Computed values

Task: estimate the r2SCAN+rVV10 result for amorphous 75SiO<sub>2</sub>–25B<sub>2</sub>O<sub>3</sub> (mol%) (remark: a learned potential made the glass).
Answer: density 2.104 g/cm³, Young's modulus 44.2 GPa, mean coordination of the cations 3.60, mean bond length 1.536 Å and formation energy -2.80 eV/atom

Q: What does r2SCAN with HSE06's shift give for amorphous Si51K28P16Li5 oxide (remark: a learned potential made the glass)?
A: The calculated Tauc gap is 6.51 eV and the refractive index at 633 nm is 1.479.

Task: estimate the DFT (r2SCAN) result for a-Sb<sub>25</sub>Sn<sub>15</sub>Ag<sub>10</sub>Se<sub>50</sub> (remark: a learned potential made the glass).
Answer: static dielectric constant 36.0

Q: What does DFT (r2SCAN) give for a-B<sub>0.54</sub>Si<sub>0.46</sub>O<sub>0.995</sub>N<sub>0.49</sub> (remark: a learned potential made the glass)?
A: The static dielectric constant is 4.40.

Task: estimate the DFT (r2SCAN) result for amorphous Ni54La26Au10W10 (remark: a learned potential made the glass).
Answer: density 9.653 g/cm³, mean coordination 11.1, mean bond length 2.869 Å and formation energy -0.178 eV/atom

Q: What does r2SCAN with HSE06's shift give for a-Ge<sub>16</sub>Te<sub>64</sub>S<sub>20</sub> (remark: a learned potential made the glass; this method failed a lab check: Tauc gap, between like materials)?
A: The calculated Tauc gap is 0.414 eV.

Task: estimate the r2SCAN with HSE06's shift result for amorphous 66.7SiO<sub>2</sub>–20K<sub>2</sub>O–13.3B<sub>2</sub>O<sub>3</sub> (mol%) (remark: a learned potential made the glass).
Answer: calculated Tauc gap 6.40 eV and refractive index at 633 nm 1.454

Task: estimate the a learned potential result for amorphous Si81Ta19 oxide.
Answer: density 3.121 g/cm³, number density 64.22 atoms/nm³ and mean coordination of the cations 4.206

Q: What does DFT (r2SCAN) give for amorphous 96.9SiO<sub>2</sub>–3.1La<sub>2</sub>O<sub>3</sub> (mol%) (remark: a learned potential made the glass)?
A: The static dielectric constant is 4.29.

Q: What does r2SCAN+rVV10 give for amorphous Si60La40 oxide (remark: a learned potential made the glass)?
A: The density is 4.252 g/cm³, the Young's modulus is 69.8 GPa, the mean coordination of the cations is 5.35, the mean bond length is 2.123 Å and the formation energy is -3.32 eV/atom.

Q: What does DFT (r2SCAN) give for amorphous 70Al<sub>2</sub>O<sub>3</sub>–30La<sub>2</sub>O<sub>3</sub> (mol%) (remark: a learned potential made the glass)?
A: The static dielectric constant is 14.2.

Q: What does r2SCAN+rVV10 give for amorphous Si43C32N25 at 2.767 g/cm³ (remark: a learned potential made the glass)?
A: The Young's modulus is 245 GPa, the mean coordination is 3.58, the mean bond length is 1.821 Å, the formation energy is -0.240 eV/atom and the pressure is -5.5 GPa.